First-principles data

With SOGGA, we obtain for SnTa₂S₆ (P1̄, no. 2) a DOS within ~0.4 eV of E_F of 0.245 states/eV per atom. With r²SCAN+D3(BJ)-ATM, we obtain for the Al_Nb defect in niobium subcarbide (P3̄m1, no. 164) (1 out of 18) a DOS within ~0.4 eV of E_F of 0.418 states/eV per atom. With r2SCAN, we obtain for the Ti_Zr defect in CaY₂ZrP₄ (P2/m, no. 10) (1 out of 4) a DOS within ~0.4 eV of E_F of 0.147 states/eV per atom. With PBEsol, we obtain for the Mn_Pt defect in PtAuCu₆ (P4/mmm, no. 123) (1 out of 4) a DOS within ~0.4 eV of E_F of 0.326 states/eV per atom, an electron spin polarization in an energy window around E_F of -20.05 %, a cell spin magnetic moment of 4.044 μB and a maximum site-projected spin moment of 3.663 μB.